Within HSE06, the Cuᵢ-Lu_Hf associate in monoclinic HfO₂ (space group P2₁/c) (charge -1, spin 1/2, about C1 symmetry, nucleus: Hf with 7 O at 2.08 to 2.30 Å and 1 Cu at 2.59 Å, 2.59 Å from the atom with the most spin) (remark: hardly checked against measurements for such a metal; this charge is never the stable one; the orbital term is left out, and may be large; the isotropic part lacks core polarization) is found to have an isotropic component of the ¹⁷⁷Hf hyperfine tensor of 32.2 MHz and a ¹⁷⁷Hf anisotropic hyperfine parameter b (A∥ = a + 2b) of 8.56 MHz.